Compound & Space group & System & Theory & Remark & Result \\
\hline
LiTiPdIn & F-43m & - & DFT-PBEsol & - & volume 15.5 A^3/atom \\
HfCu & P4/nmm & lattice parameters set to HfPd values & HISS & without LO-TO splitting & highest optical phonon frequency at Γ 161 1/cm \\
CsAuO2 & C2/m & - & TASK & - & mh* (harmonic average over directions) 1.403 m_0; median ħω of optical transitions 7.395 eV \\
YPd2Al & P63/mmc & pressurized to 9 GPa & SCAN & - & calculated VBM–CBM gap 0.00 eV \\